First-principles data

| compound | case | theory | remark | Arrhenius activation energy of desorption of the gaseous product (250 °C) [eV] | log10 of the prefactor of desorption of the gaseous product in s⁻¹ (250 °C) | log10 of the rate constant of desorption of the gaseous product in s⁻¹ (250 °C) |
|---|---|---|---|---|---|---|
| amorphous SiO2 with 4.1 OH per nm² | reaction [C4H10O3P]* + Ru(dmbd)(CO)3 → [C4H10O3P]Ru(dmbd)(CO)2* + CO (Ru(dmbd)(CO)3 = tricarbonyl(2,3-dimethylbutadiene)ruthenium) at a full inhibitor layer of butylphosphonic acid (bound by BuPO3H2 + OH* → PC4H10O3* + H2O; 3.4 per nm²), less one molecule per cell,, 1.45 nm² cell, gas at 10 Pa | transition-state theory on r2SCAN+rVV10 | not checked against measurements; one patch of a glass that a learned potential made; the reference layer relaxed to a lower form; the slab has a lower form; with estimated vibrations | 0.15 | 13.1 | 11.7 |